First-principles data

Crystal; Case; Method; Remark; Isotropic ⁶³Cu hyperfine coupling a [MHz]; Axial ⁶³Cu hyperfine coupling b (A∥ = a + 2b) [MHz]
diamond cubic Si; copper interstitial (Cu_i), charge 0, spin 1/2, about Td symmetry, nucleus: Cu with 10 Si at 2.42 to 2.76 Å, part of the defect and with the most spin; HSE06; "transition-metal guests' couplings missed their lab check; probably depends on the cell's size"; 1445; 0.00